Simulation summary

| formula | space group | case | experiment | theory | remark | calculated band gap [eV] |
|---|---|---|---|---|---|---|
| TiTaAl6 | P4/mmm | -0.5% biaxial strain in the (001) plane | - | DFT (PBE) | - | 0.0 |
| VCuO4 | Imma | +3% uniaxial strain along [001] | - | DFT (PBE) | - | 0.3 |
| gallium(II) sulfide | P-6m2 | +3% biaxial strain in the (0001) plane, other dimensions held | unstrained GaS (phase not stated): band gap 2.5 eV (indirect, bulk) | PBE0 | - | 2.5 |
| YAg2Al3 | P6/mmm | - | - | LDA (VWN) | - | 0.0 |
| epsilon-dititanium nitride | P42/mnm | -2.4% biaxial strain in the (001) plane, other dimensions held | - | DFT (r2SCAN) | - | 0.0 |
| germanium selenide | - | 2D sheet, -3% biaxial strain in its plane | - | DFT (PBEsol) | doubtful: the k-points may have missed a band edge, or a crossing of bands | 0.4 |
| CuC5N3H4S | P21 | at 2 GPa | - | r2SCAN+rVV10 | - | 1.4 |
| TiSnTaS6 | P3m1 | -1% biaxial strain in the (0001) plane | - | DFT (LDA) | - | 0.0 |
| Mo2STe3 | P3m1 | - | - | GW (G0W0@PBE) | - | 0.6 |
| Au2Ni2Pd2InGe | P3m1 | - | - | DFT (LDA) | - | 0.0 |
| GaAl5P6 | Cm | +3% biaxial strain in the (100) plane, other dimensions held | - | PBE0@PBE | - | 2.8 |
| baddeleyite-type hafnium oxide | - | - | band gap 6.0 eV (monoclinic, approximate) | DFT (PBE) | - | 4.1 |